Task: estimate the transition-state theory on r2SCAN+rVV10 result for the etch step (*N)2(*NH)Si(SH) + H2O(g) → (*N)2(*NH)Si(OH) + H2S(g) (H2O replacing SH) on β-Si$_{3}$N$_{4}$(0001) with a mixed termination of 6.0 NH$_{2}$ nm⁻² and 6.0 NH nm⁻² (in-plane cell area of 1.50 nm²) (remark: this method missed its lab check on barriers; a higher saddle may lie on the way).
Answer: decadic logarithm of the barrier-crossing frequency per vacant site in s⁻¹ from the gas at 1 Torr and 25 °C -21.5, decadic logarithm of the barrier-crossing frequency per vacant site in s⁻¹ from the gas at 1 Torr and 250 °C -11.5, decadic logarithm of the barrier-crossing frequency per vacant site in s⁻¹ from the gas at 1 Torr and 600 °C -6.1, log base 10 of the per-second reaction rate constant of the adsorbed species at 25 °C -17.8, log base 10 of the per-second reaction rate constant of the adsorbed species at 250 °C -5.3 and log base 10 of the per-second reaction rate constant of the adsorbed species at 600 °C 1.3

Task: estimate the DFT (LDA) result for Gd/Ta co-substituted Pca2₁ HfO$_{2}$ (Gd on 3.12% of cation sites, Ta on 3.12% of cation sites) (zero stress, single Hf$_{30}$GdTaO$_{64}$ SQS, homogeneous polarization switching via the tetragonal phase) (remark: the same calculation in r2SCAN+rVV10 missed its lab check; real films switch at far lower fields).
Answer: ideal coercive field from the steepest point of the switching energy profile, forward 17.7 MV/cm and E$_{c}$ (intrinsic, max. path slope, backward) 17.8 MV/cm

Task: estimate the PBE0-D3(BJ)//ωB97X-D3(BJ) result for the dissociation of gaseous CF$_{3}$SH into CF$_{3}$ and SH (parent molecule: trifluoromethanethiol) (remark: not checked against measurements).
Answer: bond cleavage energy at 0 K 3.17 eV

Task: estimate the hybrid DFT (HSE06) result for the P–As complex (P$_{\mathrm{Si}}$–As$_{\mathrm{Si}}$) in alpha-quartz silicon(IV) oxide (charge +1, spin 1/2, about C1 symmetry, nucleus: O with 1 Si at 1.65 Å and 1 As at 1.78 Å, 1.78 Å from the atom with the most spin) (remark: this charge is never the stable one).
Answer: ¹⁷O Fermi contact term -60.2 MHz, anisotropic part b of the ¹⁷O hyperfine interaction (A∥ = a$_{iso}$ + 2b) -42.8 MHz, e²qQ/h for ¹⁷O -6.48 MHz, EFG asymmetry parameter η 0.80, Voronoi atomic spin population ρ 0.235 electrons and s-orbital spin population in the atom's PAW sphere 0.008 electrons

Q: What does transition-state theory on optB88-vdW//r2SCAN+rVV10 give for the reaction MoO2Cl2 → MoO2Cl* + Cl* on clean TiN (100) facet (10 Pa gas pressure, 1.16 nm² cell) (remark: r2SCAN+rVV10 missed its lab check on sticking probabilities)?
A: The Arrhenius parameter E$_{a}$ for the rate constant from the adsorbed state at 250 °C is 0.88 eV, the log10 of the first-order rate constant for reaction of the adsorbed species, in s⁻¹, at 250 °C is 4.2, the common logarithm of the rate coefficient for the reverse process (per second) at 250 °C is 9.4 and the log10 of the forward rate per site in s⁻¹ at 250 °C, ignoring the reverse reaction is 3.9.

Q: What does a mean-field microkinetic model on rev-vdW-DF2 (worse than guessing on published processes) give for thermal ALD of RuAl on Al-terminated RuAl(100) from Ru(C6H6)(chd), then Al(CH3)3, then H2 (doses: 10 Pa for 2 s then 100 Pa for 10 s then 100 Pa for 10 s, with 5 s purges, chd: 1,3-cyclohexadiene) (remark: this model missed its lab check; growth from the precursor alone may be false; the model has no sink for the precursor's carbon, so any that stays limits growth; no growth of RuAl, with solid C favoured; that may be false, as this functional puts deposition too far uphill; not yet steady)?
A: The net Al gain per ALD cycle at a substrate temperature of 200 °C is 0.015 atoms/nm², the net Ru gain per ALD cycle at a substrate temperature of 200 °C is 0.00 atoms/nm², the net Al gain per ALD cycle at a substrate temperature of 300 °C is 0.00 atoms/nm² and the net Ru gain per ALD cycle at a substrate temperature of 300 °C is 0.00 atoms/nm².

Task: estimate the r2SCAN on r2SCAN+rVV10 geometries result for a surface Ga atom (bonded to 4 O, and to Cl of the adsorbate; 2.1 Å below the adsorbate-free surface's top heavy atom) beside intact adsorbed HfCl4 on clean amorphous InGaZnO$_{4}$ surface (adsorbate coverage of 0.86 per nm²) (remark: one small patch, and a learned potential made the glass).
Answer: Bader charge on Ga in the ground state 1.92 e and final-state partial charge on Ga from Bader analysis, including the charge of the core hole 2.28 e

Q: What does PBEsol + harmonic transition-state theory on rescaled r2SCAN geometries and vibrations give for Cl migration by the interstitial mechanism in Ru (space group P63/mmc) (in the fastest direction, nearly isotropic, under 1 bar of Cl2, as if the solution stayed dilute and no compound formed) (remark: not checked against measurements; the small cell strains the interstitial, raising its energy; the small cell strains the saddle, raising its energy)?
A: The log₁₀ of the permeability Φ (atoms m⁻¹ s⁻¹) at 100 °C is -85.2, the log₁₀ of the permeability Φ (atoms m⁻¹ s⁻¹) at 400 °C is -39.5 and the log₁₀ of the permeability Φ (atoms m⁻¹ s⁻¹) at 800 °C is -18.2.

Q: What does DFT (r2SCAN) give for the Σ37 (743)[-111] symmetric tilt grain boundary in fcc Rh?
A: The largest interstitial void radius, measured to the nearest nucleus is 2.20 Å.

Q: What does transition-state theory on r2SCAN+rVV10 give for the reaction [CHO2]* + Mo(CO)6 → [CHO2]Mo(CO)5* + CO at a full inhibitor layer of HCOOH (bound by HCOOH → CHO2* + ½ H2; 7.2 per nm²) on clean molybdenum (110) surface (10 Pa gas pressure, 1.54 nm² cell) (remark: not checked against measurements; with estimated vibrations)?
A: The Arrhenius parameter E$_{a}$ for the rate constant from the adsorbed state at 250 °C is 1.56 eV, the log10(ν / s⁻¹) of the reaction out of the adsorbed state at 250 °C is 9.0, the log10 of the first-order rate constant for reaction of the adsorbed species, in s⁻¹, at 250 °C is -6.1, the common logarithm of the rate coefficient for the reverse process (per second) at 250 °C is 8.0 and the log10 of the reactive sticking probability at 250 °C is -19.8.

Task: estimate the ωB97M-V/SMD//B3LYP-D4 result for the aqueous cleavage of the Si-O bond of Si(OSiH3)2(SiH3)-OSiH3 (a cluster model of silicon's native oxide) by water (helped by H3PO4) (3 more waters included explicitly, 1 mol dm⁻³ etchant, proceeds directly with no adduct) (remark: this method missed its lab check; the change with temperature is unreliable).
Answer: effective activation Gibbs energy at 80 °C (maximum rise above the lowest preceding minimum, reactants included) 109.5 kJ/mol, base-10 logarithm of the per-bond Eyring rate in s⁻¹ at 80 °C and an etchant concentration of 1 mol L⁻¹ -3.3, effective activation Gibbs energy at 160 °C (maximum rise above the lowest preceding minimum, reactants included) 127.8 kJ/mol and base-10 logarithm of the per-bond Eyring rate in s⁻¹ at 160 °C and an etchant concentration of 1 mol L⁻¹ -2.5

Task: estimate the DFT (PBEsol) result for La3Al (space group Pm-3m) (remark: the lattice has imaginary phonons at 295 K in one or more functionals).
Answer: a 4.886 Å
In experiments on it, a = 5.093 Å (Cu3Au type).

Task: estimate the LAK on r2SCAN geometries result for Zr-doped ZnO (P63mc, 1.39% of Zn sites substituted, 5.9×10²⁰ cm⁻³) (periodic charge-neutral doping, pristine r2SCAN lattice constants, SOC not included) (remark: not checked against measurements).
Answer: E$_{F}$ − E$_{C}$ 1.168 eV

Q: What does ωB97M-V//ωB97X-D3(BJ) give for the gas-phase oxidative addition Ir(EtCp) + SiH2Cl2 → Ir(SiH2Cl)(EtCp)Cl (remark: this method missed its lab check on transition metals' reaction enthalpies; strong spin-orbit coupling is left out)?
A: The ΔH$_{rxn}$ at 298 K is -316.7 kJ/mol, the Δ$_{r}$G(100 °C, 1 bar) is -243.6 kJ/mol, the Δ$_{r}$G(200 °C, 1 bar) is -223.0 kJ/mol, the Δ$_{r}$G(300 °C, 1 bar) is -202.3 kJ/mol and the Δ$_{r}$G(400 °C, 1 bar) is -181.7 kJ/mol.

Task: estimate the ωB97M-V//ωB97X-D3(BJ) result for gaseous OSFO2 (remark: not checked against measurements).
Answer: adiabatic ionization energy (AIE) 12.66 eV

Q: What does PBE0-D3(BJ)//ωB97X-D3(BJ) give for the gas-phase dissociative ionization e⁻ + iPr-amd → CH3CNCH(CH3)2⁺ + NiPr + 2 e⁻ (parent molecule: the neutral radical of the N,N'-diisopropylacetamidinato ligand) (remark: not checked against measurements)?
A: The 0 K thermochemical threshold energy is 8.94 eV.

Q: What does transition-state theory on rev-vdW-DF2//r2SCAN+rVV10 (no better than guessing on published processes) give for the initial uptake of MoCl5 after the inhibitor trimethoxy(propyl)silane (100 Pa; a layer with a one-molecule gap in each cell wherever it stays) on model native CuO_x surface (Cu$_{2}$O(100), 5.6 bridge-bonded OH per nm²) relative to an amorphous SiO$_{2}$ surface (4.1 OH per nm²) (10 Pa precursor partial pressure) (remark: this method missed its lab check on sticking probabilities; first steps on ideal surfaces, not a film's selectivity; one patch of a glass that a learned potential made; the slab has a lower form; this approach missed its lab check on selectivity; uptake on SiO2 may be too low; uptake on oxidised Cu may be too high)?
A: The log10 of the uptake rate on oxidised Cu over that on SiO$_{2}$ at 250 °C is 2.0, the log10 of the uptake rate on oxidised Cu over that on SiO$_{2}$ at 400 °C is 2.5 and the log10 of the uptake rate on oxidised Cu over that on SiO$_{2}$ at 550 °C is 2.8.

Q: What does r2SCAN+rVV10 give for Al substituting for Ge in α-germanium(II) telluride (space group R3m)?
A: The Bader charge on Al for defect charge state q = +1 is 1.74 e, the Bader charge on Al for defect charge state q = 0 is 1.40 e and the Bader charge on Al for defect charge state q = -1 is 1.09 e.

Task: estimate the r2SCAN+rVV10 result for a Pca2_1 ZrO$_{2}$ (001) slab in vacuum (8 cation layers) (polar axis [001], substitutions of 2 F for one O, 2 per side per 27 Å², surfaces named by the polarization before relaxation) (remark: not checked against measurements; the film left that phase as it relaxed, and what it became depends on the search).
Answer: surface excess stress per side of the slab, parallel to the 5.06 Å cell axis (negative if compressive) -7.26 N/m, excess in-plane normal force per unit width per face perpendicular to the 5.06 Å cell edge (positive in tension) -7.80 N/m and abs. excess shear stress (per face, along the 5.06 Å cell axis) 0.03 N/m

Q: What does DD-r2SCAN give for a vacant Ga site in GaAs (gallium monoarsenide) (ground-state configuration in each charge state)?
A: The trap level E$_{t}$ − E$_{v}$ (2-/-) is 0.51 eV, the rate of change with pressure of E$_{T}$ − E$_{V}$ for the (-1/-2) level is -6 meV/GPa and the shift per unit pressure of the (-1/-2) trap depth measured from the conduction band edge, E$_{C}$ − E$_{T}$ is 120 meV/GPa.

Task: estimate the RPBE//r2SCAN+rVV10 result for the reaction aniline → NHPh* + H* (by N-H scission) on bare WC(0001), ending in W (supercell area of 0.88 nm²) (remark: not checked against measurements).
Answer: E(adsorbed products) − E(separated reactants) -1.22 eV

Q: What does DFT (PBEsol) give for perovskite BaZrO3 ((001) film at +3% biaxial strain, space group Ima2, pseudocubic axes a ≤ b, single domain at 0 K and fixed strain) (remark: not checked against measurements; functionals disagree on how polar it is; the cell is polar, so this may be a frozen ferroelectric's response)?
A: The mean static dielectric constant ε$_{0}$ is 130, the out-of-plane static κ is 40.6, the ε$_{s}$ along a is 175, the zero-frequency dielectric constant for E ∥ b is 175 and the ε$_{c}$(0) is 40.6.

Task: estimate the DFT (r2SCAN) result for SiC (carborundum) (space group P6$_{3}$mc) (4H phase, isotropic in-plane tensile strain in (10$\bar{1}$0), relaxed along the plane normal).
Answer: change in volume when biaxially strained by 0.8% 1.4 %, change in volume when biaxially strained by 2% 3.5 %, change in volume when biaxially strained by 4% 7.0 %, change in volume when biaxially strained by 6% 10.7 %, change in volume when biaxially strained by 8% 14.5 % and change in volume when biaxially strained by 10% 18.3 %

Q: What does DFT (r2SCAN) give for Cl_i in a-In-Ga-O (In:Ga = 3:1) (site where the -1 charge state is a chloride anion, Cl coordinated to three In atoms at 2.63, 2.72 and 2.84 Å, E$_{F}$ at the conduction band edge, with respect to 1/2 Cl$_{2}$) (remark: a learned potential made the glass; not checked against measurements; one site in one model)?
A: The E$_{f}$ (q = -1) is -0.09 eV.